{"formula": "NiRh3Pt4", "sg": "C2/m, monoclinic", "xc": "r2SCAN + spin-orbit coupling", "orbital moments (spins along [1 0 −0.19], Ni) [μB]": 0.055, "orbital moments (spins along [0.04 0 1], Ni) [μB]": 0.023}
{"formula": "HfPd2Au4", "sg": "C2/m, monoclinic", "xc": "r²SCAN", "field gradient's asymmetry (Hf)": 0.84}
{"formula": "MgMnZrS4", "sg": "Imma, orthorhombic", "xc": "r2SCAN + spin-orbit coupling", "orbital moments (spins along c, Mn) [μB]": 0.004, "orbital moments (spins along b, Mn) [μB]": 0.004}
{"formula": "HgNb2O6", "sg": "C2/m, monoclinic", "xc": "r²SCAN", "field gradient Vzz (Hg) [×10²¹ V/m²]": -35.0, "field gradient's asymmetry (Hg)": 0.34, "quadrupole coupling size (Hg) [MHz]": 327, "highest NQR line (Hg) [MHz]": 167}
{"formula": "Y2ScAu2", "sg": "P4/mbm, tetragonal", "xc": "r²SCAN", "bulk over shear modulus": 3.94}
{"formula": "NaTa3O8", "sg": "Ibam, orthorhombic", "case": "oxygen interstitial (O_{i}), growth conditions giving the lowest defect formation energy", "xc": "r2SCAN with HSE06 band edges", "formation energy with Fermi level at valence band top (charge +3) [eV]": 0.10}
{"formula": "SrPt2Au10", "sg": "Fmmm", "xc": "r²SCAN", "field gradient Vzz (Pt) [×10²¹ V/m²]": -17.8, "field gradient's asymmetry (Pt)": 0.34}
{"formula": "CrPd5As", "sg": "P4/mmm, tetragonal", "xc": "r2SCAN + spin-orbit coupling", "orbital moments (spins along c, Cr) [μB]": 0.022, "orbital moments (spins along a, Cr) [μB]": 0.025}